DFT results

Ga3As2Sb (P3m1), (11-20) surface, 8.4 Å film; DFT-PBE; average nearest-neighbor distance ⟨d_NN⟩ 2.515 Å; slab thickness between the outermost nuclei 7.276 Å; minimum atomic pair distance r_min 2.470 Å
WMoSi4 (Cmmm); DFT-PBEsol; bulk elastic modulus 226 GPa
rhombohedral HfZr2Se6 (R-3, no. 148), isolated sheet, 2 layers thick; PBE+D3(BJ); calculated VBM–CBM gap 0.30 eV
monoclinic In3Al2P5 (Cm, no. 8), neutral point defect V_Al (site 2 of 2), calculated in a cell of 30 atoms; DFT-PBE; average outward breathing displacement of the defect's nearest neighbours -0.001 Å; maximum host-atom displacement 0.378 Å
monoclinic CoNiSi4 (C2/m, no. 12), (001)-oriented surface, thickness t = 12.9 Å; DFT-PBEsol; D(E) averaged from about 0.2 eV below to about 0.2 eV above E_F 0.367 states/eV per atom
tetragonal CsTlClI (P4mm, no. 99), point defect Se_Cl, 12.5% Se doping; DFT-PBE; a-axis lattice constant 4.975 Å; lattice parameter c 7.823 Å; mean shortest interatomic distance from the doping site 2.678 Å; per-atom volume change ΔV/V_0 0.394 %
monoclinic SnPtS4 (P2/m, no. 10), isolated sheet, 2 layers thick; PET-MAD-S 1.6+D3(BJ) (machine-learned potential); cleavage energy 0.39 J/m2
monoclinic Mo3SSe3Te2 (Cm, no. 8), isolated sheet, 2 layers thick; PBE+D3(BJ) (remark: doubtful); ionization energy 5.06 eV
rhombohedral HfNbCN (R3m, no. 160), point defect Zr_Hf, 25% Zr doping; DFT-PBE; D(E) averaged from about 0.4 eV below to about 0.4 eV above E_F 0.335 states/eV per atom
3R-WS2 (R3m, no. 160), isolated sheet, 2 layers thick; PBE+D3(BJ); average nearest-neighbor distance ⟨d_NN⟩ 2.409 Å; thickness excluding van der Waals radii 9.220 Å; average interlayer distance d 6.069 Å
rhombohedral InGa3C6N12 (R3, no. 146); PBE+D4 (remark: doubtful: it includes the strain energy of another functional's geometry); formation energy from the elements -0.04 eV per atom
orthorhombic Ta2O5 (Pmmn, no. 59), (010)-oriented surface, thickness t = 6.5 Å; DFT-PBEsol; surface energy per unit area 0.80 J/m2